{"compound": "amorphous In-Ga-O with In:Ga = 3:1", "system": "In atom (bonded to 5 O; 3.75 Å from the defect) at an O vacancy holding two H (charge 0; as two H on metals; the missing O was bonded to 2 In and 2 Ga; nearest metals Ga at 1.8 Å, In at 2.3 Å, Ga at 2.5 Å, In at 2.6 Å and Ga at 3.5 Å)", "method": "HSE06 on r2SCAN geometries", "remark": "such values missed their lab check, which had only other elements; a learned potential made the glass", "quadrupole coupling constant C_Q of ¹¹⁵In [MHz]": -265}
{"compound": "the gas-phase protolysis InH(CH3)2 + H2 → InH2(CH3) + CH4", "method": "transition-state theory with Eckart tunneling on ωB97M-V//ωB97X-D3(BJ)", "remark": "this method missed its lab check on rates", "decadic logarithm of the reaction rate constant in cm³ per molecule per second at 100 °C in the high-pressure limit": -31.5, "decadic logarithm of the reaction rate constant in cm³ per molecule per second at 200 °C in the high-pressure limit": -27.5, "decadic logarithm of the reaction rate constant in cm³ per molecule per second at 300 °C in the high-pressure limit": -24.9, "decadic logarithm of the reaction rate constant in cm³ per molecule per second at 400 °C in the high-pressure limit": -22.9}
{"compound": "Ni₂Al₃", "space_group": "P3̄m1, No. 164", "system": "La diffusing by the vacancy mechanism, on the Al sublattice, in a pair with one Al vacancy", "method": "r²SCAN", "remark": "not checked against measurements; activation energies built on it missed their lab check", "migration barrier within the (001) plane [eV]": 2.97, "upper bound on the migration barrier for three-dimensional diffusion [eV]": 3.78, "highest saddle-point energy for solute jumps, relative to the most stable solute–vacancy pair [eV]": 2.97}
{"compound": "thermal ALD of TiSi2 on Si/Ti-terminated C54-TiSi2(131) (axes a < b < c) from Ti(N(CH3)2)3Cp, then Si3H8", "system": "doses: 10 Pa for 2 s then 100 Pa for 10 s, with 5 s purges", "method": "a mean-field microkinetic model on RPBE//rev-vdW-DF2 (worse than guessing on published processes)", "remark": "this model missed its lab check; the precursor already loosens a ligand as it lands; the model has no sink for the precursor's carbon, so any that stays limits growth; saturation is unsure, as dense layers rebuild the surface; no growth of TiSi2; that may be false, as this functional puts deposition too far uphill", "net number of Si atoms deposited per unit area per cycle at 400 °C [atoms/nm²]": 0.00, "net number of Ti atoms deposited per unit area per cycle at 400 °C [atoms/nm²]": 0.00}